First-principles data

r2SCAN+rVV10 gives the etch reaction ZrF4(s) + 2 NMe3(g) → ZrF4(NMe3)2(g) of solid ZrF₄ in C2/c a ΔE_rxn per atom removed (overall reaction) of 0.37 eV. r2SCAN+rVV10 on rescaled r2SCAN geometries gives interstitial Cl in V2AlC in P63/mmc (under 1 bar of Cl2, if no compound forms) (remark: not checked against measurements) a log₁₀ solubility of Cl (Cl/host atomic ratio) at 100 °C of -47.6, a log₁₀ solubility of Cl (Cl/host atomic ratio) at 400 °C of -28.8 and a log₁₀ solubility of Cl (Cl/host atomic ratio) at 800 °C of -20.1. optB88-vdW//rev-vdW-DF2 gives cleavage of the ring–SiCl₃ bond in cyclo[CH(SiCl₃)CHCHCHCH]*, giving (Cp)* and SiCl₃*, on the (010) face of ScSi terminated by Sc/Si (axes c < a < b) (remark: not checked against measurements) a reaction energy for separately adsorbed reactants and products of -2.35 eV. r2SCAN with a full core hole predicts that an O atom (of a hydroxyl; neighbours Zn at 1.99 Å (which has 4 O), In at 2.12 Å (6 O), In at 2.55 Å (6 O); H at 0.985 Å; 0.98 Å from the defect) at interstitial H (charge +1; as a hydroxyl; nearest metals Zn at 2.5 Å, Zn at 2.7 Å, Ga at 2.8 Å, In at 2.8 Å and In at 2.9 Å) in a-In–Ga–Zn–O with cation ratio In:Ga:Zn = 2:2:1 (broadening width 1 eV, energies corrected to reproduce the experimental peak in ZnO) (remark: not checked against measurements; a learned potential made the glass) has an absorption cross-section at the only O K-edge peak of 1.42 Mb. rev-vdW-DF2 gives the band of the rock of CH3 bonded to Si (the 3rd highest in wavenumber of 3 such; one mode per cell) at the reacting site after the step SiMe3(NMe2) → SiMe3* + NMe2* on pristine (0001) face of beta-Si₃N₄ (A_cell = 1.5 nm²) (remark: such values missed their lab check in r2SCAN+rVV10; the product may have lower forms) a harmonic normal-mode frequency of 729 cm^-1. TASK gives near-interfacial C_i defect in a SiO₂/Si₃N₄ stack (1.3 Å into the amorphous SiO2 from interface 2, bonded to 1 N + 1 O + 1 Si at charge +2, bonded to 1 O + 2 Si at charge -2) (remark: one site in one model; the defect moves or rebonds away from this site; the same calculation in HSE06 missed its lab check) an effective correlation energy U_eff at charge state -1 of 1.32 eV. harmonic transition-state theory on RPBE//rev-vdW-DF2 predicts that the reaction Ti(N(CH3)2)3(Cp)* → Ti(N(CH3)2)2(Cp)* + N(CH3)2* on Si-terminated C54-TiSi2(111) precovered with 4.4 I per nm² (lateral cell area: 1.82 nm²) (remark: the layer rearranges into a higher form than its reference, and a lower one may exist; may be too fast, as any rise to the separated fragments isn't counted; the reactant is unbound in this method, so this means little) has a log10 of the forward rate coefficient in s⁻¹ at 200 °C of -9.4, a log10 of the forward rate coefficient in s⁻¹ at 300 °C of -5.7 and a log10 of the forward rate coefficient in s⁻¹ at 400 °C of -3.2. DFT-r2SCAN predicts that a defect pair of the As vacancy and a Ga antisite on the As site (VAs–GaAs) in zinc-blende gallium(III) arsenide (total magnetization (μB): 0 for q = +1, 1 for q = 0, metastable minimum for q = 0) (remark: such barriers missed their lab check, and real ones can be far lower) has a ΔEb for hole capture, q = 0 (classical, from potential energy curves along the configuration coordinate) of 0.00 eV. r2SCAN on r2SCAN+rVV10 geometries gives a surface Al atom (bonded to 6 Ni and 3 Al, and to Cl and W of the adsorbate; 0.1 Å above the adsorbate-free surface's top heavy atom) beside intact adsorbed WCl6 on clean NiAl(110) (coverage 1.08 × 10¹⁴ cm⁻²) (remark: partly dissociated, with a bond stretched by over 18%; may be in another magnetic state; at best metastable, as a reacted form is lower) a ground-state Bader charge of Al of 1.79 e and a Q_Bader of Al (final state, incl. core-hole charge) of 0.32 e. DFT-r2SCAN gives cleavage along a (111) plane decorated with O interstitials in cobalt disilicide in #225 (fluorite lattice, O sheet at 2.05 per nm² = 1 per 4 2D primitive cells, neutral cell, interplanar spacing at the cut 1.53 Å, Si termination on both cleaved faces) (remark: not checked against measurements) a W_sep(with O) − W_sep(pure) per O atom for rigid cleavage of 0.07 eV, a theoretical cohesive strength for rigid-block separation of 30.8 GPa and a peak traction change Δσ_max/σ_max,0 relative to the pure crystal of 0.2 %. PBEsol ΔSCF on r2SCAN+rVV10 geometries predicts that a C atom (bonded to O and Ru; one of 2 alike) of intact adsorbed RuCpEt(CO)2 on hydroxylated monoclinic ZrO₂(1̄11) surface (4.5 bridging OH/nm²) (coverage 0.75 × 10¹⁴ cm⁻²) (remark: its lab check passed, but had no case like this) has a C 1s core-level binding energy (CLBE, from the surface's pre-adsorption vacuum level, aligned to one measured peak) of 292.34 eV. DFT-r2SCAN predicts that an In atom (bonded to 6 O; 3.48 Å from the defect) at interstitial H (charge +1; as a hydroxyl; nearest metals Ga at 2.4 Å, Ga at 2.5 Å, Ga at 3.2 Å, Ga at 3.2 Å and In at 3.5 Å) in a-In–Ga–Zn–O with cation ratio In:Ga:Zn = 2:3:1 (remark: such values missed their lab check, which had only other elements; a learned potential made the glass; includes a lasting rearrangement of the glass; the sign means little, as η is near 1) has a C_Q(¹¹⁵In) of 159 MHz and a quadrupolar asymmetry parameter ηQ of 0.91. HISS gives an O vacancy with added H near the interface of amorphous HfO2 on amorphous Al2O3 (5.5 Å into the amorphous HfO2 from interface 1) (remark: one site in one model; shallow levels aren't counted; the passivant doesn't stay bonded at the defect; includes a wider rearrangement of the stack) an equilibrium trap charge state with EF at Ev of a-HfO₂ of 3 e and a stable defect charge for the Fermi level at the bottom of the conduction band of amorphous HfO₂ of 1 e. HSE06-D3(BJ)//r2SCAN+rVV10 gives a neutral Sb atom on N's site in hydrogen-terminated GaN(0001̄) surface (θ(H) = 3/4, in-plane cell area 1.05 nm²) (remark: r2SCAN+rVV10 missed its lab check; includes a rearrangement of the surface) a ΔE_seg, 5th atomic layer → covered outermost-layer site (< 0 if favourable) of -2.33 eV, a surface segregation energy from the fifth atomic layer to a threefold site (negative if favourable) of -4.50 eV and a segregation energy from the fifth to the third atomic layer (negative if favorable) of -0.61 eV. DFT-r2SCAN predicts that a Si vacancy with added 3 H near the interface of HfO2/SiO2 on Si0.75Ge0.25(001) strained to Si (d = 3.1 Å into Si₀.₇₅Ge₀.₂₅, measured from interface 1 (SiO₂ on the upper (001) face of Si₀.₇₅Ge₀.₂₅)) (remark: one site in one model; not checked against measurements) has an energy released on binding 3 free H atoms at constant charge +1 of 9.53 eV, an energy released on binding 3 free H atoms at constant charge 0 of 9.35 eV and a binding energy w.r.t. 3 gas-phase H atoms (positive when bound), Fermi level at the valence band edge of Si₀.₇₅Ge₀.₂₅ of 9.35 eV. RPBE gives wolfram in #223 (A15 phase, under uniaxial tensile stress along [111]) a true axial stress σt under 1% tensile strain of 2.58 GPa, a true axial stress σt under 2.5% tensile strain of 6.29 GPa, a true axial stress σt under 5% tensile strain of 12.0 GPa, a true axial stress σt under 7.5% tensile strain of 17.0 GPa, a true axial stress σt under 10% tensile strain of 21.2 GPa and a true axial stress σt under 12.5% tensile strain of 24.8 GPa.